Calculated properties

formula	case	theory	remark	mid-film out-of-plane polarization as a fraction of the bulk value [%]
zero-bias MIM junction of FE HfO₂(001) (Pca2_1) with Mo(110) on both sides	10 cation planes thick, bcc Mo strained to fit the film, abrupt single-domain model, polarization counted from cubic fluorite	r2SCAN+rVV10	not checked against measurements	104